According to r2SCAN+rVV10, the orthorhombic SrHfO₃(001)/tetragonal AlInP₂(100) [zincblende (110)] interface has a separation work of 1.90 J/m², a shortest film–substrate distance of 1.78 Å and an interface dipole potential of -1.78 eV.
According to r2SCAN+rVV10, the wurtz-stannite Cu₂MgSiSe₄(010)/hexagonal LaBr₃(101̄0) interface has a separation work of 0.212 J/m², a shortest film–substrate distance of 3.17 Å and an interface dipole potential of 0.0838 eV.